Computed values

Formula & Symmetry & Case & Theory & Remark & N(E) within ~0.2 eV of EF [states/eV per atom] \\
\hline
hexagonal Sn3In & P63/mmc & (0001) surface plane, 10.9 Å slab & PBEsol & doubtful & 0.505 \\